DFT results

Within r2SCAN+U shifted to the HSE06 gap, CuCo₅O₈ in R3̄m is found to have an ordinary-ray index of refraction at a wavelength of 589 nm of 2.98 and a refractive index n in the crystallographic c direction at λ = 589 nm of 3.10.

Within r2SCAN+rVV10 shifted to the HSE06 gap, S2BrCl in P1 is found to have a 589 nm index of refraction with vibration direction approximately normal to (100) of 1.99, a n(589 nm) at 14° from c of 2.17 and a n(589 nm) at 13° from the b axis of 2.55.

C₄H₂Cl₂N₄O₂ in C2/c was studied in r2SCAN+rVV10 shifted to the HSE06 gap, where its refractive index approximately perpendicular to (001) at a wavelength of 589 nm equals 1.65, its n (E ∥ b, λ = 589 nm) equals 1.99 and its 589 nm refractive index along an indicatrix axis inclined at 7° to a equals 2.12.

Li4TmY3Se8 in R-3m was studied in r2SCAN shifted to the HSE06 gap, where its ordinary-ray index of refraction at a wavelength of 589 nm equals 2.67 and its refractive index n in the crystallographic c direction at λ = 589 nm equals 2.53.